Computed values

r²SCAN gives the Rh2Si-terminated MnP-type RhSi(101) / 7 atomic planes of Ta-terminated rock-salt TaN(111) / Rh2Si-terminated MnP-type RhSi(101) junction (listed from the bottom up, matched at 4:12:4 surface cells, strained by up to 3.1%, each crystal's close-packed rows turned from the last one's by 11° then 11°, the two leads aligned) (remark: an idealized interface; a layer is distorted or partly rebuilt) a net Bader charge per area of the lower RhSi of -6.0 e/nm², a net Bader charge per area of the TaN of 12.0 e/nm² and a net Bader charge per area of the upper RhSi of -6.0 e/nm².